Calculated properties

Within PBE, AgCuBr2 [R3m] is found to have an electron band mass of 0.14 m_0.